When one Ni atom on unsupported 1H-MoS2 monolayer with three S columns removed around a single ring is calculated with HSE06+rVV10 on r2SCAN+rVV10 geometries (remark: not checked against measurements; assumes that the spin changes freely; leaving the opening costs more), the Eb for penetration through the sheet, from the landing site is 1.04 eV.
We ran LDA on AlN with 33.3% cation-site In doping in the layered-hexagonal (h-BN-type) phase, layers held planar (+3% biaxial strain relative to the wurtzite phase's (0001) plane, one Al32In16N48 SQS cell) (remark: not checked against measurements) and found that its relative energy with respect to the wurtzite film is 317.9 meV per formula unit.
We ran PBEsol ΔSCF on r2SCAN+rVV10 geometries on a C atom (in a molecule with no bond to the surface; bonded to N and 3 C; one of 2 alike) of intact adsorbed SiH2(NHtBu)2 on a-SiO2 (4.1 OH/nm²) (at a coverage of 0.69/nm²) (remark: its lab check passed, but had no case like this; one small patch, and a learned potential made the glass; the surface is metastable, as it has a lower form) and found that its C 1s core ionization energy (relative to the vacuum level of the surface with no adsorbate, calibrated using one experimental peak) is 291.10 eV.
We ran r2SCAN on titanium-doped HfO2 in the polar Pca2_1 phase, Ti on 12.5% of cation sites ((001)-oriented film, ε = -2% (biaxial), one Hf28Ti4O64 special quasirandom structure, monodomain, x1 along the long cell axis, x3 along P referenced to fluorite) (remark: not checked against measurements) and found that its elastic stiffness constant C11 is 439 GPa, its elastic stiffness constant C22 is 418 GPa, its elastic stiffness constant C33 is 428 GPa, its elastic stiffness constant C23 is 149 GPa, its elastic stiffness constant C13 is 124 GPa and its elastic stiffness constant C12 is 182 GPa.
When a Ga atom (neighbours O at 1.79, 1.84 and 1.86 Å; H at 1.65 Å; nearest metal Zn at 2.98 Å; 1.65 Å from the defect) at an O vacancy holding one H (charge +1; as H on metal; the missing O was bonded to 2 Ga and 1 Zn; nearest metals Ga at 1.8 Å, Zn at 1.9 Å, Zn at 2.5 Å, Ga at 3.2 Å and Zn at 3.6 Å) in gallium zinc oxide (amorphous, 1 Ga per 2 Zn) is calculated with LAK on r2SCAN geometries (remark: such values missed their lab check; a learned potential made the glass; includes a lasting rearrangement of the glass), the C_Q(⁷¹Ga) is -8.5 MHz and the EFG tensor asymmetry is 0.88.
When the reaction Mo(C6H6)(NH3)* → Mo(C6H6)* + NH3* on Mo/N-terminated β-Mo2N(001) is calculated with harmonic transition-state theory on r2SCAN+rVV10//rev-vdW-DF2 (remark: the same calculation in rev-vdW-DF2 missed its lab check on barriers; close to its periodic image, so may depend on the cell's size), the log10 of the rate constant of the forward reaction in s⁻¹ at 200 °C is 5.4, the log10 of the rate constant of the forward reaction in s⁻¹ at 300 °C is 6.7 and the log10 of the rate constant of the forward reaction in s⁻¹ at 400 °C is 7.6.
When an O atom (neighbours Zn at 1.96 Å (which has 5 O), In at 2.05 Å (5 O), In at 2.07 Å (5 O)) in non-crystalline In–Ga–Zn oxide with [In]:[Ga]:[Zn] = 3:1:2 (quenched structure 4, no defects, broadening of 1 eV, energy axis shifted so the ZnO peak matches experiment) is calculated with r2SCAN with half a core hole (remark: such values missed their lab check; a learned potential made the glass), the onset energy of the oxygen K-edge NEXAFS spectrum at the 0.25 Mb level is 530.82 eV, the intensity-weighted mean energy of the O K-edge absorption (528–548 eV) is 538.64 eV, the O K-edge XAS peak position (1st of 3 peaks) is 535.1 eV, the photon energy of O K-edge absorption peak 2 of 3 is 539.6 eV and the energy of the 3rd of 3 absorption maxima at the oxygen K edge is 547.0 eV.
When the aqueous cleavage of the Si-C bond of SiF3-CH3 (a cluster model of a low-k organosilicate) by HF2⁻ (4 further explicit waters, etchant at 1 mol/L, associative path) is calculated with DLPNO-CCSD(T)/CBS//B3LYP-D4 plus ωB97M-V/SMD solvation (remark: this method missed its lab check), the Gibbs free energy of the reactant complex relative to the separated reactants at 25 °C is 30.2 kJ/mol, the Gibbs free energy change at 25 °C from the separated reactants to transition state 1 (Si-F bond-forming step) is 34.3 kJ/mol, the free energy of intermediate 1 (adduct) at 25 °C with respect to the separated reactants is 6.0 kJ/mol, the free energy of the Si–F bond-forming/H-transfer transition state TS2 at 25 °C relative to the reactants at infinite separation is 37.9 kJ/mol, the second-intermediate free energy referenced to the free reactants (adduct, 25 °C) is 36.9 kJ/mol and the Gibbs energy of the third transition state relative to the separated reactants (Si-C breaks and 3 H transfers, 25 °C) is 121.0 kJ/mol.
When gaseous ScH(vinyl)2⁻ (doublet, rearranged, anion of: hydridodivinylscandium) is calculated with ωB97X-D3(BJ), the shortest d(Sc–H) is 1.960 angstrom and the shortest d(Sc–C) is 2.271 angstrom.
When a rearranged configuration of F-bearing a-HfO2 after HF adsorption at 6.7 molecules/nm² (cell area 1.20 nm²) is calculated with RPBE//r2SCAN+rVV10 (remark: a rebuilt layer, which a real surface needn't reach; one patch of a glass that a learned potential made), the vacuum potential energy step change from the unmodified surface, relative to the deep-slab potential is -0.54 eV.
We ran transition-state theory on optB88-vdW//r2SCAN+rVV10 on the reaction N-H* + Ru(EtCp)(NC4H4) → N-Ru(NC4H4)* + EtCpH (Ru(EtCp)(NC4H4) = (ethylcyclopentadienyl)(pyrrolyl)ruthenium) on NH2/NH-terminated amorphous Si3N4 (4.3 NH2/nm², 4.3 NH/nm²) (in-plane cell area 1.16 nm², pressure of the gas 10 Pa) (remark: r2SCAN+rVV10 missed its lab check on sticking probabilities; its edge-sharing tetrahedra may be unusually reactive; one patch of a glass that a learned potential made; the slab has a lower form; with estimated vibrations) and found that its decadic logarithm of the rate coefficient in s⁻¹ for reaction out of the adsorbed state at 250 °C is -4.9.
We ran r2SCAN on an O atom (neighbours Zn at 1.83 Å (which has 3 O), Ga at 1.88 Å (5 O), Zn at 2.15 Å (5 O), In at 2.33 Å (6 O); 2.44 Å from the defect) at an O vacancy holding one H (charge -1; as H on metal; the missing O was bonded to 1 Ga and 3 Zn; nearest metals Zn at 1.7 Å, Zn at 1.8 Å, Zn at 2.3 Å, Ga at 2.8 Å and In at 3.5 Å) in non-crystalline In–Ga–Zn oxide with [In]:[Ga]:[Zn] = 1:2:1 (remark: such values missed their lab check; a learned potential made the glass; metals trap two of the electrons, and in HSE06 such forms are almost never as stable as charge +1) and found that its ¹⁷O QCC (C_Q) is -3.49 MHz and its EFG tensor asymmetry is 0.62.
When subsurface interstitial F under the Si-terminated tetragonal MoSi2(112) surface (1.2 F atoms/nm², most stable site up to 2.15 Å deep) is calculated with RPBE on rescaled rev-vdW-DF2 geometries (remark: the same calculation in rev-vdW-DF2 missed its lab check on pure metals; a host atom moved far off its site), the E_abs of F (gas ref. HF − 0.5 H2, exothermic negative) is 2.68 eV and the energy relative to adsorbed F is 4.26 eV.
We ran r2SCAN on Ir on C's site in C (space group Fd-3m) (in its lowest form at each charge) and found that its (+/0) charge transition level above the VBM is 2.69 eV, its ∂(ε(+1/0) − E_VBM)/∂P is 4 meV/GPa and its pressure coefficient of the (+1/0) transition level relative to the conduction band, as depth below the CBM is 2 meV/GPa.
When an In atom (with a share of the trapped electrons; neighbours O at 2.09, 2.20 and 2.22 Å; nearest metal Zn at 2.91 Å; 3.87 Å from the defect) at interstitial H (charge -1; as a hydroxyl; nearest metals Zn at 2.3 Å, Ga at 2.5 Å, Zn at 2.8 Å, Ga at 2.9 Å and Ga at 3.2 Å) in a-InGaZnO4 is calculated with r2SCAN ΔSCF (remark: not checked against measurements; a learned potential made the glass; it may ionize in a larger cell; metals trap two of the electrons, and in HSE06 such forms are almost never as stable as charge +1; includes a lasting rearrangement of the glass; without the cell's charged background, about 0.2 eV higher per unit of positive charge), the indium 3d core-level binding energy minus its mean value in the film without defects is -0.74 eV.
When (CH3)3CNH2 on Mo(110) is calculated with optB88-vdW//rev-vdW-DF2 (remark: the same calculation in rev-vdW-DF2 missed its lab check on binding energies), the harmonic Gibbs free energy of adsorption at 10 Pa and 200 °C is -0.12 eV, the harmonic Gibbs free energy of adsorption at 10 Pa and 300 °C is 0.13 eV and the harmonic Gibbs free energy of adsorption at 10 Pa and 400 °C is 0.39 eV.